DFT results

compound; case; method; Cl-Zr distance of the newly formed bond in the product [Å]
β-ZrF₄(100) slab with one ZrF₄ unit added; ligand transfer F* + HCl → Cl* + HF, which hands Cl to the added Zr atom (originally bonded to 6 F), simulation cell with a 1.54 nm² cross-section parallel to the surface; r2SCAN+rVV10; 2.35